DFT results

Crystal & Case & Theory & Remark & Result \\
\hline
dehydrated a-SiO$_2$ with 1.4 free OH groups per nm² and strained, exposed Si atoms & band of the Si-O stretch of OH bonded to Si (mixed with the motion of the slab's own bonds; one mode per cell) at the reacting site before the step O-H* + SiMe3(NMe2) → O-SiMe3* + HNMe2, 1.5 nm² supercell & r2SCAN+rVV10 & not checked against measurements; one small patch, and a learned potential made the glass & infrared intensity per cell for polarization perpendicular to the surface 18 km/mol \\
otherwise hydrogen-saturated 2×1 silicon (001) surface & band of the Si-Cl stretch of Cl bonded to Si (2 modes per cell) at the reacting site after the step SiH2Cl2(g) → SiH2Cl* + Cl* (at the two atoms of one dimer (bare Si and bare Sn)), 2.4 nm² supercell & DFT-PBEsol & not checked against measurements; the product may have lower forms & infrared intensity per cell for polarization perpendicular to the surface 39 km/mol \\
β-Si$_3$N$_4$(0001) (NH$_2$: 6.0 nm⁻², NH: 6.0 nm⁻²) & band of the antisymmetric N-H stretch of weakly hydrogen-bonded NH2 bonded to Si (4 modes per cell) at the reacting site after the step N-H* + MoF6 → N-MoF5* + HF, 1.5 nm² supercell & DFT-PBEsol & not checked against measurements; the product may have lower forms; rough, from few k-points & integrated IR absorption intensity per cell, summed over both in-plane polarisations 410 km/mol \\